Computed values

a-ZnInSnMgO<sub>x</sub> (Zn:In:Sn:Mg = 36:24:22:18)
functional: r2SCAN
remark: a learned potential made the glass
ε<sub>s</sub>: 13.9

amorphous Hf63Zr16Sc14Y7 oxide
functional: r²SCAN+rVV10
remark: a learned potential made the glass
mass density ρ<sub>m</sub>: 7.893 g cm⁻³
Young's modulus: 148 GPa
cation coordination number (mean): 6.44
bond length (mean): 2.132 angstrom
per-atom formation energy: -3.74 eV/atom